Simulation summary

compound	space group	theory	computed G0W0 band gap [eV]
RhNbO₄	P4̄2₁m, #113	G0W0 from r²SCAN	2.18